{"formula": "Zn at the Σ11 (113)[1-10] symmetric tilt grain boundary of fcc Rh", "case": "replacing the least crowded rhodium atom, one solute atom for every 0.84 nm²", "xc": "DFT-r2SCAN", "remark": "this method missed its lab check", "segregation energy relative to a substitutional site in bulk Rh (negative = favorable segregation) [eV]": -0.10}